Simulation summary

Cs2SrGeO4 (P21/m) / r2SCAN meta-GGA / formation enthalpy: -2.21 eV atom⁻¹
Li2HgSn (Fm-3m) / r2SCAN+rVV10 / formation enthalpy: -0.35 eV atom⁻¹
NbSBr3 (P63/m) / r2SCAN+D4 / magnetization M: 0.00 μB per atom
LiSc(CN2)2 (P2/m) / DFT (PBEsol) / magnetization M: 0.00 μB per atom
monoclinic AlNbO4 (C2/m) / r2SCAN+D4 / formation enthalpy: -3.13 eV atom⁻¹
HfIrGe (P-62m) / DFT (PBEsol) / formation enthalpy: -0.86 eV atom⁻¹
WSi2As2P2 (R3m) / r2SCAN+rVV10 / calculated E_P at the smallest direct gap: 1.59 eV
Cs3Ge2Br9 (P3m1) / r2SCAN+rVV10 with independent particles and HSE06's gap, where absorption reaches 1 per μm (remark: by direct transitions alone, 0.32 eV above the indirect gap) / optical absorption edge taken at α = 1 μm⁻¹: 1.50 eV